Calculated properties

formula & symmetry & functional & bulk modulus [GPa] \\
\hline
Cs$_2$InGaSe$_4$ (cesium indium gallium selenide) & C2 & LDA & 17 \\